We ran DFT (PBEsol) on the (110) surface plane of RuTa5W4 in P4/mmm (d_slab = 9.0 Å) and found that its surface formation energy is 3.1 J m⁻².

When the (110) surface plane of InNb8 in I4/mmm (d_slab = 20.8 Å) is calculated with PET-OMat-S (machine-learned potential), the surface formation energy is 2.2 J m⁻².

When the (10-10) surface plane of CuGe2Mg3Sc3 in P-62m (d_slab = 6.0 Å) is calculated with PET-OMAD-S (machine-learned potential), the surface formation energy is 1.3 J m⁻².

We ran PET-OMat-S (machine-learned potential) on the (10-10) surface plane of Mn3Ni in P63/mmc (d_slab = 8.5 Å) and found that its surface formation energy is 2.6 J m⁻².